Calculated properties

compound & space group & case & theory & remark & result \\
\hline
trigonal Sc2Ge2Te5 & P-3m1, trigonal & - & r2SCAN+rVV10 & doubtful & mean electron mass 0.47 m_e \\
rhombohedral CrInSr3O6 & R-3c, rhombohedral & - & PBE+U & - & volume 14.3 Å³/atom \\
WC-type niobium mononitride & P-6m2, hexagonal & +0.5% biaxial strain in the (0001) plane & DFT (LDA) & without LO-TO splitting & top optical phonon 554 cm-1 \\
HgZn5S4Se2 & Cm & +1.5% biaxial strain in the (001) plane, other dimensions held & PBE+D3 & - & mean electron mass 0.13 m_e \\
rhombohedral Ti2CN & R-3m, rhombohedral & +1.2% uniaxial strain along [1-100] & PET-OMat-S (machine-learned potential) & - & energy relative to the unstrained cell 1.831 meV/atom; uniaxial stress, positive in tension 4.949 GPa \\
Pt2NI & P-4m2 & - & DFT-PBEsol & - & lowest optical phonon at the zone centre (negative if imaginary) 73.83 cm⁻¹ \\
tetragonal Al2FeLa3O9 & P4/mmm, tetragonal & - & CHGNet 0.3.0 (machine-learned potential) & - & bulk modulus 178 GPa \\
orthorhombic Zr2TiHfO8 & Immm, orthorhombic & - & RPBE & doubtful & mean electron mass 1.46 m_e \\